Calculated properties

formula	space group	case	theory	remark	result
niobium cobalt phosphide (Nb$_4$CoP)	P4/mcc	-	optB88-vdW	-	formation energy -0.42 eV/atom
Sr2MnWO6	P21/c, no. 14	-	GGA-PBEsol	not the ground state	net magnetic moment 0.50 μB/atom
chromium indium carbide (Cr$_2$InC)	P6$_3$/mmc	-	GGA-PBEsol	-	volume 12.3 Å³/atom
PuRh$_3$ intermetallic	Pm$\bar{3}$m	-	DFT-LDA	-	lowest optical phonon at the zone centre (negative if imaginary) 99.57 cm⁻¹
NbMoAuAl$_5$ intermetallic	Pmm2	-	r²SCAN	-	elastic Debye temperature 488.0 K
chalcopyrite copper aluminum ditelluride	-	-2.25% uniaxial strain along [001], other dimensions held	r²SCAN	-	mean electron effective mass 0.43 m_e
Er$_2$Pt$_2$In intermetallic	P4/mbm	-	GGA-PBEsol	-	formation energy -1.02 eV/atom
AgBC$_4$N$_4$ (silver tetracyanoborate)	P$\bar{4}$3m	at 3 GPa	B1WC	-	computed smallest direct gap 5.825 eV